With PET-OMat-S (machine-learned potential), we obtain for a neutral vacancy on the zirconium sublattice in Ti<sub>2</sub>ZrHfN<sub>4</sub> [Pmm2, #25] (32-atom supercell, referenced to the pure elements) a formation energy of 3.43 eV.
Calculations on the neutral hydrogen interstitial in ordered Sc<sub>0.5</sub>Ga<sub>0.5</sub>N [Cm, #8] (in-plane strain: +1% biaxial, plane: (11-20), cell size: 32 atoms, μ<sub>i</sub> = μ<sub>i</sub>(pure element)) with SevenNet-0 (machine-learned potential) yield a formation energy of 0.23 eV.
With PET-OMat-S+D3(BJ) (machine-learned potential), we obtain for a neutral vacancy on the copper sublattice (site 2 of 2) in AlCu<sub>2</sub>ScO<sub>4</sub> [P2/m, #10] (32-atom supercell, referenced to the pure elements) a formation energy of 0.79 eV.
With LDA, we obtain for a neutral vacancy on the indium sublattice in InScO<sub>3</sub> [R-3, #148] (40-atom supercell, referenced to the pure elements) (remark: doubtful: it includes the strain energy of another functional's geometry) a formation energy of 9.15 eV.
With PBE, we obtain for a neutral O vacancy (next to 1 Nb and 2 V) in VNbO4 [Pmma] (24-atom cell, from the pure elements) a formation energy of 4.78 eV.
With LDA, we obtain for a neutral Si vacancy in SnSiO4 [P-421m] (24-atom cell, from the pure elements) (remark: doubtful: it includes the strain energy of another functional's geometry) a formation energy of 14.14 eV.
With MACE-MPA-0 (machine-learned potential), we obtain for a neutral vacancy on the scandium sublattice (site 1 of 2) in SnNi<sub>2</sub>Sc<sub>2</sub>Te [R3m, #160] (24-atom supercell, referenced to the pure elements) a formation energy of 2.62 eV.
With PBE+D3(BJ), we obtain for neutral antisite bismuth on the silver sublattice in silver bismuth sulphide (AgBiS<sub>2</sub>) [R-3m, #166] (28-atom supercell, referenced to the pure elements) (remark: doubtful: it includes the strain energy of another functional's geometry) a formation energy of 0.81 eV.